DFT results

## wurtzite GaN in P63mc, defect pair of F in an interstitial position and Ca on the Ga site, charge -1, spin 1/2, about C1 symmetry, nucleus: Ga with 4 N at 1.93 to 1.95 Å, 4.5 Å from the atom with the most spin
HSE06 results
remark: the isotropic part lacks core polarization
A_iso(⁶⁹Ga): 15.0 MHz
axial hyperfine coupling constant b of ⁶⁹Ga (with A∥ = a + 2b): 5.46 MHz